DFT results

We ran LDA on CrS2 (Fd-3m) (started as R-3m) and found that its atomic volume is 16.2 Å3/atom.
We ran PBE+rVV10L on hexagonal SnWSe4 (P-6m2, #187) (using the SnWS4 cell parameters) and found that its density of states within about 0.2 eV of the Fermi energy is 0.368 states/eV per atom.
We ran PET-OMAD-S (machine-learned potential) on Sc3Ta2 (P3m1) and found that its formation energy from the elements is 0.18 eV per atom.
When cubic perovskite KNiF3 (+1.6% (001) biaxial strain) is calculated with CHGNet 0.3.0+D3(BJ) (machine-learned potential), the softest optical mode frequency at q = 0 (negative if unstable) is 96.49 1/cm.